{"compound": "copper", "space_group": "Fm-3m", "system": "self-supporting film (orientation (100), thickness 1.07 nm), 6 atomic layers, with 7.8 H atoms/nm² adsorbed in an ordered layer on the top face", "method": "PBEsol on rescaled r2SCAN geometries", "remark": "not checked against measurements", "E_ads per H atom (vs. ½ H2, negative = exothermic, ZPE excluded) [eV]": -0.32}
{"compound": "nickel monosilicide", "space_group": "Pnma", "system": "self-supporting film (orientation (001), thickness 0.84 nm), 12 atomic layers, both faces Si-terminated and cut 0.59 Å above the next Ni layer, with 5.9 H atoms/nm² adsorbed in an ordered layer on the top face", "method": "PBEsol on rescaled r2SCAN geometries", "remark": "not checked against measurements", "E_ads per H atom (vs. ½ H2, negative = exothermic, ZPE excluded) [eV]": -0.50}
{"compound": "RuAl", "space_group": "Pm-3m", "system": "free-standing 0.75 nm thick (100) film, 5 atomic layers, both faces Al-terminated, with 5.6 H atoms/nm² adsorbed in an ordered layer on the top face", "method": "PBEsol on rescaled r2SCAN geometries", "remark": "not checked against measurements", "E_ads per H atom (vs. ½ H2, negative = exothermic, ZPE excluded) [eV]": -0.07}
{"compound": "molybdenum disilicide", "space_group": "I4/mmm", "system": "self-supporting film (orientation (110), thickness 1.13 nm), 5 atomic layers, with 5.6 H atoms/nm² adsorbed in an ordered layer on the top face", "method": "RPBE on rescaled r2SCAN geometries", "remark": "not checked against measurements", "E_ads per H atom (vs. ½ H2, negative = exothermic, ZPE excluded) [eV]": -0.11}
{"compound": "Ir", "space_group": "Fm-3m", "system": "free-standing 0.67 nm thick (111) film, 3 atomic layers, with 7.8 H atoms/nm² adsorbed in an ordered layer on the top face", "method": "PBEsol on rescaled r2SCAN geometries", "remark": "not checked against measurements", "E_ads per H atom (vs. ½ H2, negative = exothermic, ZPE excluded) [eV]": -0.62}
{"compound": "cobalt disilicide", "space_group": "Fm-3m", "system": "self-supporting film (orientation (111), thickness 3.07 nm), 30 atomic layers, both faces Si-terminated and cut 0.77 Å above the next Co layer, with 8.2 H atoms/nm² adsorbed in an ordered layer on the top face", "method": "DFT (r2SCAN)", "remark": "not checked against measurements", "E_ads per H atom (vs. ½ H2, negative = exothermic, ZPE excluded) [eV]": -0.39}
{"compound": "molybdenum", "space_group": "Im-3m", "system": "self-supporting film (orientation (111), thickness 0.73 nm), 8 atomic layers, with 5.8 H atoms/nm² adsorbed in an ordered layer on the top face", "method": "PBEsol on rescaled r2SCAN geometries", "remark": "not checked against measurements", "E_ads per H atom (vs. ½ H2, negative = exothermic, ZPE excluded) [eV]": -0.84}
{"compound": "IrAl", "space_group": "Pm-3m", "system": "free-standing 1.06 nm thick (110) film, 5 atomic layers, with 7.9 H atoms/nm² adsorbed in an ordered layer on the top face", "method": "DFT (r2SCAN)", "remark": "not checked against measurements", "E_ads per H atom (vs. ½ H2, negative = exothermic, ZPE excluded) [eV]": -0.71}
{"compound": "CuAl2", "space_group": "I4/mcm", "system": "free-standing 1.84 nm thick (110) film, 17 atomic layers, both faces Al-terminated and cut 1.35 Å above the next Al layer, with 4.9 H atoms/nm² adsorbed in an ordered layer on the top face", "method": "PBEsol on rescaled r2SCAN geometries", "remark": "not checked against measurements", "E_ads per H atom (vs. ½ H2, negative = exothermic, ZPE excluded) [eV]": -0.36}